Simulation summary

Formula; Space group; System; Functional; Result
MoNb2Se4Te2; P3m1; -1.5% uniaxial strain parallel to [1-100]; r²SCAN+rVV10; "lattice parameter a 3.453 angstrom; length of lattice vector c 20.67 angstrom; crystal density 6.570 g cm⁻³; average distance from each atom to its closest neighbor 2.632 angstrom; shortest center-to-vertex distance in the Mo coordination polyhedron 2.704 angstrom; largest Mo–ligand distance in the first coordination shell 2.717 angstrom"
In3Cu2Ti3; P-62m; +0.8% (0001) biaxial strain; DFT-PBEsol; magnetic moment 0.00 μB/atom
CaInAlSe4; I-4; +2% biaxial strain in the (100) plane; DFT-r2SCAN; "hole effective mass m_h* harmonically averaged over directions 1.198 m_0; strain energy 2.622 meV atom⁻¹; average in-plane stress (tensile positive) 0.738 GPa"
Sn4B2TeSe; P-6m2; -; DFT-HSE06; formation energy from the elements 0.39 eV/atom